compound & symmetry & system & theory & remark & result \\
\hline
2H-MoS2 & P63/mmc & F on S's site next to P on S's site, 2H polytype, at the measured lattice, charge 0 & r2SCAN meta-GGA & - & Mo QTAIM charge (single atom, 3.6 Å from the defect centre, higher-valued of 2 site types there) 1.31 e; mean QTAIM charge q(S) of 2 atoms 4.1 Å from the centre of the defect -0.63 e; mean QTAIM charge q(S) of 2 atoms 4.2 Å from the centre of the defect -0.64 e; Bader charge on a single S atom at 4.7 Å from the defect centre -0.63 e; mean QTAIM charge q(S) of 2 atoms 5.1 Å from the centre of the defect -0.61 e; Bader charge on a single S atom at 5.2 Å from the defect centre -0.64 e \\
bare Mo(110) & - & surface Mo atom (bonded to 10 Mo, and to W of the adsorbate; level with the adsorbate-free surface's top heavy atom) beside reacted W(NtBu)2(NMe2)2 (split into C10H24N3W (on Mo) and C2H6N (on Mo)), coverage 0.65 per nm² & r2SCAN on r2SCAN+rVV10 geometries & other products may be lower & atoms-in-molecules (AIM) charge on Mo in the ground state -0.03 e; QTAIM charge of Mo in the presence of the core hole, including the hole's charge -0.54 e \\